- Th₂Al (101) surface (I4/mcm): r2SCAN+rVV10 surface formation energy 1.49 J/m2
- YBi12O20 (I23), (211) surface: DFT (r2SCAN) surface formation energy 0.41 J/m2
- ScCu (101) surface (Pnma): DFT (r2SCAN) surface formation energy 1.44 J/m2
- VBr3 (R-3), (01-15) surface: r2SCAN+rVV10 surface formation energy 0.24 J/m2
- Ge₅Se₆ (131) surface (C2/m): DFT (r2SCAN) surface formation energy 0.10 J/m2
- PrAgSn (P63mc), (10-12) surface: DFT (r2SCAN) surface formation energy 1.01 J/m2
- Ca₂ScPt₇As₃ (105) surface (I4̄m2): DFT (r2SCAN) surface formation energy 1.26 J/m2
- Ti₃SnC₂ (101̄2) surface (P6₃/mmc): DFT (LDA) surface formation energy 2.32 J/m2
- trechmannite (AgAsS₂), (0001) surface: DFT (r2SCAN) surface formation energy 0.20 J/m2
- GdHfRh2 (Fm-3m), (211) surface: DFT (r2SCAN) surface formation energy 1.42 J/m2
- strontium zinc silicate (Sr₂ZnSi₂O₇) (P4̄2₁m), (001) surface: DFT (r2SCAN) surface formation energy 1.18 J/m2
- Ti₃Mo₃B₄ (102) surface (Amm2): DFT (r2SCAN) surface formation energy 3.23 J/m2